r2SCAN+rVV10 gives CuNi5Zn2 [I4/mmm] a magnetization M of 0.23 μB/atom.

rSCAN gives Ta2Au [Fmmm] a DOS near EF (about ±0.2 eV) of 0.608 states/eV per atom and an average electron speed at the Fermi level of 5.406 10⁵ m/s.

r2SCAN+D3(BJ) predicts that ZrCr2Se8 [P-3m1] has a formation enthalpy of -0.26 eV per atom.

r²SCAN gives Sn2Te [Cmcm] (remark: doubtful: it includes the strain energy of another functional's geometry) a formation enthalpy of -0.06 eV per atom.

SCAN gives Hg5Sn2S7 [C2/m] (at 2 GPa) a reflectivity R(λ = 589 nm) of 31.66 %, a real part of the complex refractive index at 589 nm of 2.607, an extinction coefficient κ (λ = 589 nm) of 1.499, a real part of the complex refractive index at 193 nm of 1.174 and an extinction coefficient κ (λ = 193 nm) of 1.630.

GGA-PBEsol predicts that ScInPbCl6 [P312] (ε_[0001] = +0.5%, uniaxial) has a cell volume per atom of 30.7 A^3/atom.

LDA (VWN) gives GdSn3 [P4/mmm] a magnetization M of 0.00 μB/atom.

LDA gives Ag9Cu3Sn4 [Pm] (-3% isotropic strain within the (010) plane) a DOS near EF (about ±0.4 eV) of 0.254 states/eV per atom.

vdW-DF gives AgCu7 [P-6m2] (at 9 GPa) a DOS near EF (about ±0.2 eV) of 0.288 states/eV per atom.

optB88-vdW gives Cu2GaAlO4 [P-3m1] an electron effective mass of 0.53 m_e.

MS0 gives Ge7C [Pmm2] (remark: doubtful: the cell isn't fully relaxed) a DOS near EF (about ±0.2 eV) of 0.036 states/eV per atom.

MN15-L predicts that Sr2RhCdN [P4/mmm] has a calculated band gap Eg of 0.00 eV.